Computed values

rearranged form of amorphous Al2O3 with OH, then modified (OH replaced by F: 5.4 per nm²), recoil ejection of AlF from the surface, kick along the outward normal to the group AlF as a whole with ligands that it shared with its neighbours, which has 3 Al-O and 1 F-Al bonds to the surface and whose Al lies 2.24 Å below the highest atom, 1.11 nm² cell at 0 K, one trajectory after a recoil of 21.57 eV, the departing fragment being the kicked atoms with any ligands that hung on them, less any that have broken away | r2SCAN molecular dynamics (remark: a learned potential made the glass) | retarding force on the leaving fragment at 52.05 fs: 7.60 eV/Å | retarding force on the leaving fragment at 75.19 fs: 2.95 eV/Å